First-principles data

Formula & Space group & Method & Calculated E_g (direct) [eV] \\
\hline
Cu4Zn2Si2Se5S3 & P1 & optB86b-vdW & 0.872 \\